Within DFT-PBEsol, ordered W₀.₅Mo₀.₅Al₅ (P312) (+1.12% shear deformation between [112̄0] and [11̄00]) is found to have a theoretical bandgap energy of 0.0 eV.
Within PET-MAD-S 1.6 (machine-learned potential), In4GaN2As3 (R3m) is found to have a C44 of 27.27 GPa.
Within WC, HfZr3O8 (Amm2) is found to have a theoretical direct gap E_g,dir of 4.095 eV.
ordered Hf₀.₅Zr₁.₅NbN₃ (P3m1) was studied in DFT (LDA), where its N(E) within ~0.4 eV of E_F equals 0.374 states/eV per atom.